Computed values

Calculations on the removal of one surface atom as GaCl3(g) on originally adsorbate-free amorphous InGaZnO4 following oxygen-to-chlorine exchange (1.7 O removed per nm², 2 Cl added per O removed) (1.16 nm² slab cell) with rev-vdW-DF2//r2SCAN+rVV10 (remark: not checked against measurements; an upper bound; one patch of a glass that a learned potential made) yield a minimum removal energy over the sites sampled, any ligands coming from the surface of 4.61 eV.
Calculations on the band of the Si-O stretch of OH bonded to Si (mixed with the motion of the slab's own bonds; 4 modes per cell) at the reacting site before the step O-H* + SiMe3(NMe2) → O-SiMe2(NMe2)* + CH4 on a-SiO2 terminated by OH at an areal density of 4.1 nm⁻² (1.5 nm² per periodic cell) with rev-vdW-DF2 (remark: not checked against measurements; one small patch, and a learned potential made the glass) yield an absolute IR intensity A per cell (E-field perpendicular to the surface) of 250 km/mol.
Calculations on the B-Fe pair (B_{Si}–Fe_{i}) in c-Si (charge 0, C3v symmetry, atom: the defect's B, with 4 Si and 1 Fe as neighbours) with r2SCAN meta-GGA (remark: further local modes may be missing) yield a highest single-atom vibrational wavenumber with all other atoms frozen of 606 cm⁻¹, a middle principal Einstein frequency of the atom with the rest of the lattice held fixed of 498 cm⁻¹ and an Einstein-oscillator wavenumber ν̃_E for one atom vibrating along its axis of smallest force constant in an otherwise rigid lattice of 496 cm⁻¹.
With harmonic transition-state theory on RPBE//rev-vdW-DF2, we obtain for the reaction Ru(Me-amd)2* → Ru(CH3NC(CH2)NCH3)(Me-amd)* + H* on Ru(10-11) (Me-amd: N,N'-dimethylacetamidinate) a log10 of the forward rate constant in s⁻¹ at 200 °C of 10.4, a log10 of the forward rate constant in s⁻¹ at 300 °C of 10.8, a log10 of the forward rate constant in s⁻¹ at 400 °C of 11.1 and a log10 of the reverse rate constant in s⁻¹ at 300 °C, per site at unit coverages of 6.9.
Calculations on the vacancy-H pair (V_{O}–H_{i}) in monoclinic HfO2 in No. 14 (net charge -1, oxygen site of coordination number 4, defect symmetry C1) with HSE06 at r2SCAN's lattice yield a smallest bond length r(H–Hf) at the defect centre of 1.978 Å.
Calculations on a Mo atom (in C5MoO5; bonded to 5 C, and to O of the surface) of reacted Mo(CO)6 (split into C5MoO5 (on Mo and O) and CO (on Mo)) on Mo(110) with half a monolayer of O adsorbed at three-fold hollows in a (2×1) pattern (0.89 nm⁻² coverage) with RPBE ΔSCF on r2SCAN+rVV10 geometries (remark: its lab check passed, but had no case like this; other products may be lower; less sure for a transition metal in a compound) yield a Mo 3d5/2 core-level binding energy (CLBE, Fermi-level reference, aligned to one measured peak) of 228.19 eV and a molybdenum 3d5/2 core-electron binding energy shift (ΔCEBE) from the same level in the substrate of 0.29 eV.